[r2SCANh] vacancy-ordered double perovskite Rb2TeCl6 (Fm-3m): formation energy per atom = -1.47 eV atom⁻¹; vs experiment: formation enthalpy = -1237 kJ/mol (single crystal, 298 K)
[r²SCAN] Re4Rh3Ge (P-6m2): magnetic moment per atom = 0.00 μB per atom
[r2SCAN+U] chromium vanadate (CrVO4) (Cmm2): density = 4.66 g/cc
[r²SCAN] CuMg2Mn3O8 (Cm): average volume per atom = 10.3 Å³/atom
[r2SCAN+rVV10] RbOH·H2O (Cmc21): density = 2.93 g/cc, decomposition energy ΔE_d (compound minus competing phases) = 19 meV per atom, cohesive energy E_c = 3.57 eV atom⁻¹
[r²SCAN] TiAuAl (P63/mmc): density = 9.19 g/cc, decomposition energy ΔE_d (compound minus competing phases) = -38 meV per atom, cohesive energy E_c = 4.46 eV atom⁻¹, D(E_F) = 0.57 per eV per atom
[GGA-PBE] Sc5SnS4 (R-3m): magnetic moment per atom = 0.00 μB per atom
[r²SCAN] olivine manganese orthogermanate: average volume per atom = 12.1 Å³/atom
[PBEsol, Reuss's bound at 300 K] SrCd2Si2 (I4/mmm): Reuss lower bound on the bulk modulus at room temperature from GGA-PBEsol = 57 GPa
[r²SCAN] Tl2PdF4 (C2/m): magnetic moment per atom = 0.00 μB per atom
[r2SCAN+U] MnTcO3 (R32): density = 5.93 g/cc, decomposition energy ΔE_d (compound minus competing phases) = 28 meV per atom
[GGA-PBE] C15 LuCo2: formation energy per atom = -0.27 eV atom⁻¹